Mg₂BaN₂ (#164) by Meep, on r²SCAN with the gap of HSE06 => wire-grid polarisation extinction ratio for 193 nm light 37.3 dB, wire-grid transmittance T at λ = 193 nm 25 %